Simulation summary

According to r²SCAN+U, RbFeO2 (Pbca) has a convex hull distance ΔE_hull of 0.0 meV/atom and a ρ of 4.27 g/cm3.